Calculated properties

MACE-MPA-0 (machine-learned potential) predicts that spinel tricobalt tetraselenide (Fd-3m) (remark: without LO-TO splitting) has a maximum zone-center phonon frequency (no LO-TO splitting) of 251 cm^-1.

PET-OMat-S (machine-learned potential) gives Au3In4Sn2 (P3m1) (remark: without LO-TO splitting) a maximum zone-center phonon frequency (no LO-TO splitting) of 125 cm^-1.